First-principles data

[GGA-PBEsol] Al diffusion along the (11-21)[1-100] symmetric tilt grain boundary in hcp Ru (remark: the same calculation in r2SCAN missed its lab check): energy barrier for migration along [1-100] of the pair formed by Al on a Ru site and a Ru vacancy = 1.44 eV, energy barrier for migration along [11-2-6] of the pair formed by Al on a Ru site and a Ru vacancy = 1.44 eV